Simulation summary

the gas-phase dissociation CuCp(NCMe)⁺ → CuCp⁺ + MeCN (NCMe: acetonitrile) was studied in ωB97M-V//ωB97X-D3(BJ) (remark: not checked against measurements), where its dissociation energy at 0 K equals 2.29 eV.
Ni(NH$_{2}$OH)$_{2}$(H$_{2}$O)$_{4}$²⁺ (aq) (octahedral, triplet, ligand bound by 2 amine N, protonated at O on N ×2; ligand, in any protonation state: hydroxylamine) was studied in ωB97M-V/SMD//B3LYP-D4 with no outer waters, where its intrinsic atomic orbital charge on Ni equals 1.37 e, its mean intrinsic atomic orbital charge per NH2OH ligand equals 0.15 e, its mean intrinsic atomic orbital charge per water ligand equals 0.08 e, its intrinsic atomic orbital charge on the most positive H equals 0.434 e and its spin population on Ni equals 1.75.
the gas-phase dissociative electron attachment e⁻ + OsMe4 → OsMe3 + CH3⁻ was studied in PBE0-D3(BJ)//ωB97X-D3(BJ) (remark: not checked against measurements), where its thermochemical threshold energy at 0 K equals 3.02 eV.
Within r²SCAN on r²SCAN+rVV10 geometries, a C atom (bonded to 3 H and Si; one of 2 alike) of intact adsorbed SiMe2Cl2 on Ru(0001), with a quarter layer of O in hcp hollows (2×2) (coverage 0.99 per nm²) (remark: at best metastable, as a reacted form is lower) is found to have a Bader charge of C (ground state) of -0.73 e, a Bader charge of C (with the core hole, counting its charge) of -1.44 e and an adsorbate's gain of Bader electrons with the core hole (which overstates the charge transfer) of 0.27.
Within DFT-LDA, polar orthorhombic (Pca21) Hf$_{0.5}$Zr$_{0.5}$O$_{2}$ with Gd on 6.25% of the cation sites and compensating vacancies on 1.56% of the O sites (Hf$_{15}$Zr$_{15}$Gd$_{2}$O$_{63}$ SQS supercell, one configuration, matched to the polar phase's (001) plane at 0% biaxial strain, own lowest-energy orientation) (remark: not checked against measurements) is found to have a shortest edge of the pseudocubic cell of 5.015 Å, a middle edge of the pseudocubic cell of 5.045 Å and a longest edge of the pseudocubic cell of 5.213 Å.
Se replacing O in α-quartz silica (charge +1, spin 1/2, about C1 symmetry, nucleus: Si with 3 O at 1.58 to 1.59 Å and 1 Se at 2.28 Å, 2.28 Å from the atom with the most spin, mean of 2 alike) was studied in DD-PBE0 on HSE06 geometries (remark: the isotropic part lacks core polarization), where its isotropic ²⁹Si hyperfine coupling a equals 24.0 MHz and its axial ²⁹Si hyperfine coupling b (A∥ = a + 2b) equals 0.84 MHz.
An ordered monolayer of the sulfonic acid C18H38O3S (R-SO3H → RSO3* + H*, R = octadecyl, H* on a surface anion) on clean (0001) facet of α-phase Al$_{2}$O$_{3}$ (3.41 molecules per square nanometre, with 2 in the computational cell) was studied in BEEF-vdW on rev-vdW-DF2 geometries (remark: not checked against measurements), where its reaction energy per molecule (from the uncoated surface and the gas, negative if favourable) equals -4.01 eV.
Within PBEsol (partly with r²SCAN force constants) + T-matrix and Boltzmann transport, Ba replacing Mg in B1 magnesium oxide (charge state 0, 1×10²⁰ defects per cm³) (remark: the same calculation in r2SCAN missed its lab check) is found to have a mean phonon-defect scattering rate (2 THz) of 5.2 ns⁻¹, a mean phonon-defect scattering rate (3 THz) of 340 ns⁻¹, a mean phonon-defect scattering rate (4 THz) of 120 ns⁻¹, a mean phonon-defect scattering rate (6 THz) of 78 ns⁻¹, a mean phonon-defect scattering rate (8 THz) of 170 ns⁻¹ and a mean phonon-defect scattering rate (12 THz) of 260 ns⁻¹.
An O atom (neighbours Ga at 1.85 Å (which has 5 O), In at 2.09 Å (5 O), In at 2.18 Å (6 O); 3.73 Å from the defect) at an O vacancy (charge +1; the missing O was bonded to 3 In; nearest metals In at 2.0 Å, In at 2.1 Å, In at 2.5 Å, Ga at 3.4 Å and In at 3.4 Å) in non-crystalline In-Ga oxide of metal composition In:Ga = 1:1 was studied in r²SCAN (remark: a learned potential made the glass; this form is never the stable one in HSE06), where its net s spin on the atom (in its PAW sphere) equals 0.004 electrons and its net p spin on the atom (in its PAW sphere) equals 0.043 electrons.
an interstitial F solute at the symmetric Σ5 (310) grain boundary with tilt axis [001] in CsCl-structure NiAl (3.86 solute atoms/nm²) was studied in r²SCAN (remark: the solute changed the boundary's structure), where its shortest F-Al distance equals 1.88 Å and its expansion normal to the boundary, relative to the clean one equals 0.35 Å.
gaseous GeMe(OH)2 (name: dihydroxo(methyl)germanium) was studied in ωB97M-V without VV10//ωB97X-D3(BJ), where its dipole moment equals 2.02 D.
NH* + O* → OH* + N* on the silicon-terminated (112) surface of tetragonal MoSi$_{2}$ was studied in rev-vdW-DF2 (remark: this method missed its lab check), where its activation barrier from the separately adsorbed reactants equals 0.71 eV.